Simulation summary

initial complex formed between CuCl and HBr in the gas phase before protolytic cleavage to CuBr and HCl, spin singlet by ωB97X-D3(BJ) -> Cu-Cl distance (bond that the reaction breaks) 2.09 Å, Cu-Cl Mayer bond order (bond that the reaction breaks) 0.97, H-Br distance (bond that the reaction breaks) 1.43 Å, H-Br Mayer bond order (bond that the reaction breaks) 0.95, Cu-Br distance (bond that the reaction forms) 2.34 Å, Cu-Br Mayer bond order (bond that the reaction forms) 0.52